formula	system	theory	remark	result
reaction Cu(hfac)* → Cu* + hfac* on Al/Cu-terminated θ-CuAl2(101)	hfac: hexafluoroacetylacetonate	harmonic transition-state theory on RPBE//rev-vdW-DF2	the saddle has no imaginary mode on a rigid slab; the surface itself rearranges; the barrier may be far too high, as the path may not begin at the reactant's lowest pose	log10 of the forward rate constant in s⁻¹ at 200 °C 10.0; log10 of the forward rate constant in s⁻¹ at 300 °C 10.5; log10 of the forward rate constant in s⁻¹ at 400 °C 10.9
surface step BH3* + Cl* → BH2* + HCl* on an Ir(111) slab carrying 7.8 preadsorbed Cl atoms per nm²	A = 1.03 nm²	harmonic transition-state theory on rev-vdW-DF2	this method missed its lab check on clean surfaces' barriers; the layer rearranges into a higher form than its reference, and a lower one may exist; the search may have missed a lower arrangement of the layer; further bonds break past the saddle	log₁₀(k1/s⁻¹), forward step, per site with θ = 1 for each adsorbed reactant, T = 200 °C 4.2; log₁₀(k1/s⁻¹), forward step, per site with θ = 1 for each adsorbed reactant, T = 300 °C 5.8; log₁₀(k1/s⁻¹), forward step, per site with θ = 1 for each adsorbed reactant, T = 400 °C 6.9
reaction Mo(PF3)* → Mo* + PF3* on Mo/Si-terminated tetragonal MoSi2(110)	-	harmonic transition-state theory on optB88-vdW//rev-vdW-DF2	the same calculation in rev-vdW-DF2 missed its lab check on barriers; a ligand is bound by another atom than usual; the saddle has no imaginary mode on a rigid slab	log10 of the forward rate constant in s⁻¹ at 200 °C 10.6; log10 of the forward rate constant in s⁻¹ at 300 °C 10.9; log10 of the forward rate constant in s⁻¹ at 400 °C 11.2
the reaction Ta(CH3O)4(NH3)* → Ta(CH3O)4(NH2)* + H* on N-terminated ε-TaN(10-11)	-	harmonic transition-state theory on RPBE//rev-vdW-DF2	-	log10 of the forward rate constant in s⁻¹ at 200 °C 4.0; log10 of the forward rate constant in s⁻¹ at 300 °C 5.6; log10 of the forward rate constant in s⁻¹ at 400 °C 6.8